Calculated properties

We ran PBEsol on the (111) face of diamond strained by −1.5% with two-thirds of its sites occupied by fluorine and one-third by hydrogen and found that its energy of grafting is 0.705 eV per site.